First-principles data

ZnSnBi$_2$ [Pmmn], uniaxially strained by +2% along [001] by PBEsol -> density of electronic states g(E) within roughly 0.2 eV on either side of the Fermi level 0.468 states/eV per atom, strain energy 0.910 meV per atom, uniaxial stress σ (positive in tension) 0.489 GPa
ZnPd$_2$Ag [Fm$\bar{3}$m] by PBEsol -> density of electronic states g(E) within roughly 0.2 eV on either side of the Fermi level 0.190 states/eV per atom, average band velocity magnitude at E$_F$ 9.408 10⁵ m/s
ZnIn2Se4 [R3m], +2% biaxial strain in the (0001) plane by vdW-DF2 -> strain energy 5.544 meV per atom, average in-plane stress (tensile positive) 1.458 GPa
BaMnCO$_3$F$_2$ [P6$_3$/m], NSP calculation by PBEsol -> energy difference ΔE with respect to the ferromagnetically initialised state 2660 meV per Mn atom
ordered GeS$_{0.5}$Se$_{0.5}$ [Pmn2$_1$] by r2SCAN+rVV10 (remark: doubtful) -> conduction-band effective mass 0.31 m_0
Zr$_3$S$_2$Se$_2$Te$_2$ [P$\bar{3}$m1], (0001)-plane biaxial strain: +1% by BEEF-vdW -> volume 29 Å³/atom
Hf$_2$VSi$_2$Ge [Cmmm] by PBEsol -> density of electronic states g(E) within roughly 0.2 eV on either side of the Fermi level 0.728 states/eV per atom
ordered Hf$_{0.75}$Zr$_{0.25}$O$_2$ [Amm2], +3% (001) biaxial strain, out-of-plane dimension fixed by PBEsol -> wavenumber of the lowest-lying optical phonon at the Brillouin zone centre (negative if imaginary) -74.00 cm^-1, average high-frequency dielectric constant 5.301, mean long-wavelength refractive index 2.302
MnFePtNi [Imm2] by PBEsol+SOC -> net spin moment 0.0 Bohr magnetons per atom
RuNi2Pt2Pd [P4/mmm] by r2SCAN (remark: doubtful) -> density of electronic states g(E) within roughly 0.4 eV on either side of the Fermi level 1.205 states/eV per atom, largest local spin magnetic moment μ$_{spin}$ 0.904 Bohr magnetons, ΔE relative to the I$\bar{4}$m2 configuration -0.330 meV per atom
ZrCoGe$_2$ [P4/nmm] by MACE-MPA-0 (machine-learned potential) -> volume 16 Å³/atom
Sr3V2Se7 [I4/mmm], at 3 GPa by PBEsol -> change in cell volume -4.682 %
TiAl$_3$Cu$_{12}$ [Fmm2] by EAM (force field) (remark: doubtful: it relaxed to a cell whose proportions differ from the given one's by over 8%) -> volume 13 Å³/atom
Cu$_2$MgSiSSe$_3$ [Cm], using the Cu$_2$MnSiSSe$_3$ cell parameters by HSE06 -> computed lowest direct band-gap energy E$_{dir}$ 2.293 eV, median photon energy hν for optical transitions 6.594 eV
SrGaAlSe4 [P4/nbm] by LAK (remark: doubtful: it includes the strain energy of another functional's geometry) -> ΔH$_f$ -1.3 eV/atom
Ba$_2$CaNbSe$_6$ [C2/m] by SevenNet-0 (machine-learned potential) -> wavenumber of the lowest-lying optical phonon at the Brillouin zone centre (negative if imaginary) 26.26 cm^-1